Computed values

AlHI* on Al/Cu-terminated η2-CuAl(001), Miller indices in the b < c < a setting was studied in rev-vdW-DF2, where its shortest Al(adsorbate)–Al(surface) bond length equals 2.49 Å, its nearest surface Cu distance from adsorbate Al equals 2.61 Å, its nearest surface Al distance from adsorbate H equals 1.82 Å, its nearest surface Al distance from adsorbate I equals 2.96 Å, its adsorbate Al–H bond length equals 1.72 Å and its adsorbate Al–I bond length equals 2.64 Å.

Within rev-vdW-DF2, adsorbed Al(CH<sub>3</sub>)<sub>2</sub>Cl on the Al-terminated (110) surface of Al<sub>3</sub>Ti at a preadsorbed Al coverage of 17.1 atoms nm⁻² (supercell area of 1.4 nm²) is found to have a shortest Al(adsorbate)–Al(surface) bond length of 2.71 Å, a nearest surface Al distance from adsorbate Cl of 2.37 Å, an adsorbate Al–C bond length of 1.97 Å and an adsorbate Al–Cl bond length of 2.35 Å.

Within rev-vdW-DF2, AlCp adsorbed on Al-terminated NiAl(100) (remark: an adsorbate's ring lies on the surface, and has nearly left its metal) is found to have a shortest Al(adsorbate)–Al(surface) bond length of 2.58 Å, a nearest surface Al distance from adsorbate C of 2.04 Å, a longest C–C bond in the adsorbed species of 1.57 Å and an adsorbate Al–C bond length of 2.01 Å.

Within rev-vdW-DF2, Al(CH3CH(CH2)CH3)3 adsorbed on Al-terminated Ni2Al3(10-11) (remark: some starts fell apart, so it may be short-lived) is found to have a shortest Al(adsorbate)–Al(surface) bond length of 2.87 Å, a nearest surface Al distance from adsorbate C of 2.26 Å, a longest Al-C bond length in the adsorbate of 2.21 Å and a longest C–C bond in the adsorbed species of 1.55 Å.

Al(CH3)2Cl adsorbed on Al-terminated RuAl(100) precovered with 1.9 chd per nm² (1.61 nm² cell, chd: 1,3-cyclohexadiene) was studied in rev-vdW-DF2, where its shortest Al(adsorbate)–Al(surface) bond length equals 2.60 Å, its nearest surface Ru distance from adsorbate Al equals 2.60 Å, its nearest surface Al distance from adsorbate C equals 2.27 Å, its nearest surface Al distance from adsorbate Cl equals 2.40 Å, its longest Al-C bond length in the adsorbate equals 2.10 Å and its adsorbate Al–Cl bond length equals 2.34 Å.

Within rev-vdW-DF2, adsorbed Al(CH<sub>3</sub>)<sub>2</sub> on the Al-terminated (110) surface of Al<sub>3</sub>Ta at a preadsorbed Al coverage of 17.2 atoms nm⁻² (supercell area of 1.4 nm²) is found to have a shortest Al(adsorbate)–Al(surface) bond length of 2.84 Å, an adsorbate Al–C bond length of 1.99 Å and an adsorbate C–H bond length of 1.10 Å.